* Ag2InTm (space group Fm-3m): r2SCAN+SOC net magnetization 0.37 μB per atom
* ordered Ga0.75Al0.25N (space group Pmm2), oxygen replacing nitrogen (next to 1 Al and 3 Ga), substitution level 1/16: DFT-r2SCAN lattice parameter along the a axis 3.171 Å, b lattice parameter 6.342 Å, unit-cell parameter c 4.479 Å, average of the 4 shortest interatomic distances from the doping site 2.006 Å, volume change per atom 1.171 %
* BiInSn (space group P3m1): DFT-PBEsol formation energy from the elements 0.03 eV/atom
* (001) Co3TaTi2 surface (space group Imma), t_film = 17.6 Å: DFT-PBEsol surface formation energy 2.53 J/m^2
* (010) FeGeYb surface (space group C2/m), t_film = 8.2 Å: DFT-PBEsol nearest-neighbor distance averaged over all atoms 2.469 Å, slab thickness d between the centres of the outermost atoms 6.215 Å, minimum interatomic distance 2.180 Å
* HfPdAu2 (space group Pmmn), neutral Hf-on-Au antisite, 32-atom cell, from the pure elements: DFT-r2SCAN ΔE_f 0.83 eV
* Al3La2SiZn4 (space group C222), gold replacing zinc (site 2 of 3), substitution level 1/12: AM05 D(E) averaged from about 0.4 eV below to about 0.4 eV above E_F 0.305 states/eV per atom
* Al5As4N (space group Cm), neutral antisite arsenic on the aluminum sublattice (site 2 of 5), 50 atoms/cell: optB86b-vdW (remark: doubtful) computed E_gap (HOMO-LUMO) 0.148 eV
* AlVO4 (space group P2/c), neutral Li interstitial, 24-atom cell: DFT-HSE06 computed widest band gap in the vicinity of the Fermi level 2.020 eV, computed E_gap (HOMO-LUMO) 2.020 eV, net spin magnetic moment per cell 1 μB, highest spin magnetic moment among all atomic sites 0.826 μB
* AgCuO2 (space group I4122): N12 D(E) averaged from about 0.4 eV below to about 0.4 eV above E_F 0.531 states/eV per atom, alloy formation enthalpy from the P42/mmc parent compounds AgO and CuO 10.27 meV/atom
* (111) Br6K2V surface (space group Fm-3m), t_film = 5.9 Å: HISS net magnetization 0.11 μB per atom
* (001) CuFePd3 surface (space group Cmcm), t_film = 7.7 Å: vdW-DF-C09 E_vac − E_F 4.83 eV
* AlCu6GaZr4 (space group Fmm2): DFT-r2SCAN (remark: doubtful) lattice parameter along the a axis 5.800 Å, b lattice parameter 8.682 Å, unit-cell parameter c 15.02 Å
* MgLaPd2Zn (space group I-4m2), neutral Mg vacancy, 25-atom cell: DFT-r2SCAN mean outward relaxation of the nearest neighbours around the defect -0.060 Å, max. displacement of host atoms 0.101 Å
* MoSTe3W (space group P3m1), bromine replacing sulfur (next to 3 Mo), substitution level 1/6: DFT-HSE06 computed widest band gap in the vicinity of the Fermi level 0.511 eV, computed E_gap (HOMO-LUMO) 0.000 eV
* Ta3Fe (space group Pm-3n), neutral Ta-on-Fe antisite, 32-atom cell: DFT-r2SCAN D(E) averaged from about 0.4 eV below to about 0.4 eV above E_F 0.734 states/eV per atom